DFT results

Crystal & Space group & Functional & Remark & Result \\
\hline
PtTe2 on MoTe2 & - & r²SCAN+rVV10 with HSE06 band edges & this method failed a lab check: barrier for holes & ΔE$_{v}$ (MoTe$_{2}$ relative to PtTe$_{2}$) -0.611 eV \\
Fm-3m Au(100)/Pnma BaCeO$_{3}$(010) interface & - & r²SCAN+rVV10 with HSE06 band edges & this method failed a lab check: a barrier's change between two metals on one substrate & n-type Schottky barrier height 2.18 eV; p-type Schottky barrier height 1.72 eV \\
P4$_{2}$/mnm MoO$_{2}$(100) on a F-43m AgI(110) substrate & - & r²SCAN+rVV10 & - & shortest interatomic distance across the interface 3.15 Å; interface dipole 0.473 eV \\
Fm-3m Al(110) on a P-4m2 AlGaAs$_{2}$(100) [zincblende (110)] substrate & - & r²SCAN+rVV10 & this method failed a lab check: work of separation & work of separation W$_{sep}$ 1.16 J/m2 \\
P-4m2 CdZnTe$_{2}$(100) [zincblende (110)] on an I-42d CuGaS$_{2}$(110) substrate, fit 2 & - & r²SCAN+rVV10 & - & work of separation W$_{sep}$ 0.325 J/m2; shortest interatomic distance across the interface 2.61 Å; interface dipole -0.339 eV \\
Ga$_{0.25}$Al$_{0.75}$N/Al$_{0.8125}$In$_{0.1875}$N interface on Al$_{0.5}$Ga$_{0.5}$N(0001) & - & HSE06+SOC & - & ΔE$_{c}$ (Al0.8125In0.1875N relative to Ga0.25Al0.75N) -0.703 eV; calculated bandgap of Ga0.25Al0.75N 4.79 eV \\
P21/m HfS3(001) on F-43m GaAs(110) & - & r²SCAN+rVV10 & - & work of separation W$_{sep}$ 0.256 J/m2; shortest interatomic distance across the interface 3.38 Å; interface dipole -0.0211 eV \\
TiAl(101) on HfO2(001) (tetragonal zirconia structure) & - & r²SCAN+rVV10 & this method failed a lab check: a work of adhesion's change between two substrates & work of separation W$_{sep}$ 1.87 J/m2; work of adhesion (capped at twice the metal surface energy) 1.87 J/m2; contact angle (CA) 94.9 ° \\
F-43m YPtSb(100) on a Pm-3m BaSnO$_{3}$(100) substrate & - & r²SCAN+rVV10 & - & work of separation W$_{sep}$ 1.87 J/m2; shortest interatomic distance across the interface 2.20 Å; interface dipole 0.247 eV \\
P-3m1 Co2AlSi2(11-20) on Ia-3 La2O3(110) & - & r²SCAN+rVV10 with HSE06 band edges & this method failed a lab check: a barrier's change between two metals on one substrate & n-type Schottky barrier height 1.97 eV; p-type Schottky barrier height 2.94 eV \\
Ga0.8125Al0.1875N/Al0.6875In0.3125N interface on Ga0.8125Al0.1875N(0001) & - & HSE06+SOC & - & ΔE$_{c}$ (Al0.6875In0.3125N relative to Ga0.8125Al0.1875N) -0.462 eV; calculated bandgap of Ga0.8125Al0.1875N 3.60 eV \\
P6$_{3}$/mmc Zr(0001) on a P6$_{3}$/mmc Hf(0001) substrate, fit 3 & - & r²SCAN+rVV10 & - & work of separation W$_{sep}$ 3.75 J/m2; shortest interatomic distance across the interface 2.86 Å; contact potential difference Φ(Zr) − Φ(Hf) -0.218 eV \\
P63/mmc AgCoO2(10-10) on P42/mnm GeO2(110) & - & r²SCAN+rVV10 & - & work of separation W$_{sep}$ 0.679 J/m2; shortest interatomic distance across the interface 2.02 Å; interface dipole -0.498 eV \\
Fd-3m ZnGa2O4(110) on F-43m ZnTe(110) & - & r²SCAN+rVV10 & - & work of separation W$_{sep}$ 0.913 J/m2; shortest interatomic distance across the interface 1.97 Å; interface dipole 0.0711 eV \\
Pm-3m ScAl$_{3}$(100) on a Fm-3m Cu(100) substrate, fit 3 & - & r²SCAN+rVV10 & - & work of separation W$_{sep}$ 3.16 J/m2; shortest interatomic distance across the interface 2.33 Å; contact potential difference Φ(ScAl$_{3}$) − Φ(Cu) -0.142 eV \\
C2/m CuNbO$_{3}$(110) covered by P6$_{3}$mc CdS(10-10) & - & r²SCAN+rVV10 with HSE06 band edges & - & ΔE$_{v}$ (CdS relative to CuNbO$_{3}$) -0.0903 eV; ΔE$_{c}$ (CdS relative to CuNbO$_{3}$) -0.140 eV \\
Fd-3m La$_{2}$Zr$_{2}$O$_{7}$(110) covered by Fd-3m La$_{2}$Hf$_{2}$O$_{7}$(110) & - & r²SCAN+rVV10 with HSE06 band edges & - & ΔE$_{v}$ (La$_{2}$Hf$_{2}$O$_{7}$ relative to La$_{2}$Zr$_{2}$O$_{7}$) 0.102 eV; ΔE$_{c}$ (La$_{2}$Hf$_{2}$O$_{7}$ relative to La$_{2}$Zr$_{2}$O$_{7}$) 0.459 eV \\
P4/mmm K$_{2}$PdCl$_{4}$(001) covered by Pa-3 MgTe$_{2}$(100) & - & r²SCAN+rVV10 with HSE06 band edges & - & ΔE$_{v}$ (MgTe$_{2}$ relative to K$_{2}$PdCl$_{4}$) 0.646 eV; ΔE$_{c}$ (MgTe$_{2}$ relative to K$_{2}$PdCl$_{4}$) -0.659 eV \\
Mg$_{3}$ZnTe$_{4}$ & P-43m & DD-RSH-CAM with spin-orbit coupling & - & calculated band gap 3.14 eV \\
Im-3m Ta(110)/I4/mmm Tb$_{2}$O$_{2}$Te(101) interface & - & r²SCAN+rVV10 with HSE06 band edges & this method failed a lab check: a barrier's change between two metals on one substrate; 4f levels left out & n-type Schottky barrier height -0.0743 eV; p-type Schottky barrier height 1.84 eV \\
P6$_{3}$/mmc Zr(0001) on a P2$_{1}$/m HfS$_{3}$(001) substrate & - & r²SCAN+rVV10 & - & shortest interatomic distance across the interface 2.45 Å; interface dipole -0.174 eV \\
Fdd2 Sr$_{3}$P$_{4}$(110) on a Pnma CsPbBr$_{3}$(010) substrate & - & r²SCAN+rVV10 & - & work of separation W$_{sep}$ 1.03 J/m2; shortest interatomic distance across the interface 2.86 Å; interface dipole -1.48 eV \\
zinc-blende gallium phosphide & - & DFT-HSE06 & - & smallest HSE06 direct gap between the first and second conduction bands near the band edge (up to 5 eV) 0.29 eV \\
Fm-3m Al(100)/Pnma LaLuO$_{3}$(100) interface & - & r²SCAN+rVV10 with HSE06 band edges & this method failed a lab check: a barrier's change between two metals on one substrate & n-type Schottky barrier height 2.71 eV; p-type Schottky barrier height 3.85 eV \\